## cubic F2Sr (Fm-3m), CaF2 prototype, tensile axis ∥ [100], all other σij = 0
r2SCAN results
tensile modulus at low strain: 101 GPa

## the reaction HfCp2* → Hf(cyclo[CCHCHCHCH])(Cp)* + H* on Si-terminated HfSi(210) (axes b < c < a)
harmonic transition-state theory on optB88-vdW//rev-vdW-DF2 results
remark: the same calculation in rev-vdW-DF2 missed its lab check on barriers
log10(kf/s⁻¹) at 200 °C: 9.0
log10(kf/s⁻¹) at 300 °C: 9.7
log10(kf/s⁻¹) at 400 °C: 10.2
log10 of the reverse rate constant in s⁻¹ at 300 °C, per site at unit coverages: 4.8

## [VO(H2O)5]^2+ + NH2OH <=> [VO(NH2OH)(H2O)4]^2+ + H2O (aqueous), ligand, in any protonation state: hydroxylamine
PBE0-D3(BJ)/SMD//B3LYP-D4 with 12 explicit outer waters results
remark: the same calculation in ωB97M-V/SMD missed its lab check; the method's mean absolute error on like measurements is 3.3 log units; a structure keeps a stray imaginary mode
decadic logarithm of the complexation constant at 25 °C: 4.2

## F-adsorbed GaAs(110) (θ = 17.7 F/nm², initially adsorbate-free surface), reaction F(g) → F(surface), in-plane supercell area: 1.35 nm2
rev-vdW-DF2//r2SCAN+rVV10 results
remark: r2SCAN+rVV10 missed its lab check on metals; a rebuilt layer, which a real surface needn't reach
ΔEr averaged over coverage from 0 to this value: -4.39 eV

## monoclinic HfO2 (P21/c), Ca on Hf's site next to N on O's site, in its lowest form at each charge
DD-r2SCAN results
remark: the supercell may bias an open shell's anisotropy; not checked against measurements
gradient of formation energy against tensile biaxial strain, (001) plane, charge +2, p-type limit (EF at VBM): -209 meV/%
dE_f/dε (uniaxial stress ∥ [100], tensile ε > 0, q = +2, EF = E_VBM): -45 meV/%

## substitutional F on the S site in a freestanding pentagonal PdS2 monolayer
r2SCAN+rVV10 results
remark: not checked against measurements
E_f(q=0), references F2 gas and α-S: -0.75 eV

## amorphous In-Ga-Zn oxide (In:Ga:Zn = 1:1:4), Zn atom (bonded to 4 O; 2.11 Å from the defect) at an O vacancy (charge +2; the missing O was bonded to 1 In, 1 Ga and 2 Zn; nearest metals Zn at 2.1 Å, Zn at 2.3 Å, Ga at 2.3 Å, In at 2.6 Å and Ga at 2.9 Å)
LAK on r2SCAN geometries results
remark: such values missed their lab check; a learned potential made the glass
⁶⁷Zn NMR quadrupolar coupling parameter C_Q: 36.8 MHz

## cubic Al3GaP4 (P-43m), oxygen substituting for phosphorus, ordered alloy
DD-RSH-CAM results
minimum O–Al interatomic distance in charge state +1: 1.92 angstrom
O off-site displacement, q = +1: 0.50 angstrom
minimum O–Al interatomic distance in charge state 0: 1.89 angstrom
O off-site displacement, q = 0: 0.64 angstrom
minimum O–Al interatomic distance in charge state -1: 1.84 angstrom
O off-site displacement, q = -1: 0.84 angstrom